DFT results

r²SCAN+U gives ZnVSF5 (space group No. 2) a mean phonon frequency (Zn) of 169 cm-1, a mean phonon frequency (V) of 342 cm-1, a mean phonon frequency (S) of 221 cm-1 and a mean phonon frequency (F) of 293 cm-1.
r²SCAN+rVV10 gives antimony(III) selenide (space group No. 14) a mean phonon frequency (Sb) of 111 cm-1 and a mean phonon frequency (Se) of 127 cm-1.
r²SCAN+rVV10 gives yellow-phase caesium lead iodide a mean phonon frequency (Cs) of 51 cm-1, a mean phonon frequency (Pb) of 59 cm-1 and a mean phonon frequency (I) of 64 cm-1.
r²SCAN gives ZnWN2 (space group No. 186) a mean phonon frequency (Zn) of 180 cm-1, a mean phonon frequency (W) of 217 cm-1 and a mean phonon frequency (N) of 591 cm-1.
r²SCAN predicts that calcium magnesium oxide (space group No. 59) has a mean phonon frequency (Ca) of 266 cm-1, a mean phonon frequency (Mg) of 289 cm-1 and a mean phonon frequency (O) of 384 cm-1.
r²SCAN+rVV10 predicts that La2MgS4 (space group No. 62) has a mean phonon frequency (La) of 106 cm-1, a mean phonon frequency (Mg) of 257 cm-1 and a mean phonon frequency (S) of 211 cm-1.
r²SCAN predicts that skutterudite CeOs4P12 has a mean phonon frequency of 289 cm-1, a Debye temperature of the mean phonon frequency of 554 K, a widest phonon gap of 47 cm-1, a zero point energy of 53.7 meV/atom and an isochoric specific heat at 298 K of 0.279 J/(g K).
r²SCAN+rVV10 predicts that MnP2S6 (space group No. 5) has a mean phonon frequency of 279 cm-1, a Debye temperature of the mean phonon frequency of 535 K, a widest phonon gap of 102 cm-1, a zero point energy of 51.8 meV/atom and an isochoric specific heat at 298 K of 0.609 J/(g K).
r²SCAN+U gives BaFe2(PO4)2 (space group P1) a mean phonon frequency (Ba) of 83 cm-1, a mean phonon frequency (Fe) of 199 cm-1, a mean phonon frequency (P) of 636 cm-1 and a mean phonon frequency (O) of 497 cm-1.
r²SCAN gives silicon dioxide (space group No. 14) a mean phonon frequency (Si) of 612 cm-1 and a mean phonon frequency (O) of 542 cm-1.
r²SCAN+rVV10 gives cadmium indium selenide (space group No. 121) a mean phonon frequency (Cd) of 100 cm-1, a mean phonon frequency (In) of 125 cm-1 and a mean phonon frequency (Se) of 145 cm-1.
r²SCAN predicts that K4PbO4 (space group No. 2) has a mean phonon frequency (K) of 131 cm-1, a mean phonon frequency (Pb) of 117 cm-1 and a mean phonon frequency (O) of 309 cm-1.
r²SCAN+rVV10 gives C2H5Cl3O (space group No. 29) a mean phonon frequency (C) of 693 cm-1, a mean phonon frequency (H) of 1688 cm-1, a mean phonon frequency (O) of 447 cm-1 and a mean phonon frequency (Cl) of 178 cm-1.
r²SCAN+rVV10 gives anti-Th3P4-type Nd4Sb3 a mean phonon frequency (Nd) of 94 cm-1 and a mean phonon frequency (Sb) of 112 cm-1.
r²SCAN gives AuAsO4 (space group No. 15) a mean phonon frequency (Au) of 152 cm-1, a mean phonon frequency (As) of 321 cm-1 and a mean phonon frequency (O) of 484 cm-1.
r²SCAN gives Zn3BeO4 (space group No. 121) a mean phonon frequency (Zn) of 189 cm-1, a mean phonon frequency (Be) of 625 cm-1 and a mean phonon frequency (O) of 479 cm-1.
r²SCAN predicts that BiGeF7 (space group No. 4) has a mean phonon frequency (Bi) of 108 cm-1, a mean phonon frequency (Ge) of 316 cm-1 and a mean phonon frequency (F) of 303 cm-1.
r²SCAN+U predicts that Na3Mn2SbO6 (space group No. 12) has a mean phonon frequency (Na) of 213 cm-1, a mean phonon frequency (Mn) of 192 cm-1, a mean phonon frequency (Sb) of 233 cm-1 and a mean phonon frequency (O) of 410 cm-1.
r²SCAN gives YO2 (space group No. 2) a mean phonon frequency (Y) of 190 cm-1 and a mean phonon frequency (O) of 397 cm-1.
r²SCAN+U+rVV10 predicts that molybdenum tribromide (space group No. 193) has a mean phonon frequency (Mo) of 175 cm-1 and a mean phonon frequency (Br) of 121 cm-1.
r²SCAN+rVV10 predicts that Cu4ZrTe4 (space group No. 121) has a mean phonon frequency (Cu) of 123 cm-1, a mean phonon frequency (Zr) of 191 cm-1 and a mean phonon frequency (Te) of 119 cm-1.
r²SCAN+rVV10 gives CrTi2S6 (space group No. 12) a mean phonon frequency (Cr) of 205 cm-1, a mean phonon frequency (Ti) of 205 cm-1 and a mean phonon frequency (S) of 253 cm-1.
r²SCAN gives Ho3CuGeS7 (space group P63) a mean phonon frequency (Ho) of 97 cm-1, a mean phonon frequency (Cu) of 146 cm-1, a mean phonon frequency (Ge) of 217 cm-1 and a mean phonon frequency (S) of 255 cm-1.
r²SCAN gives Al7BN8 (space group No. 8) a mean phonon frequency (Al) of 446 cm-1, a mean phonon frequency (B) of 586 cm-1 and a mean phonon frequency (N) of 632 cm-1.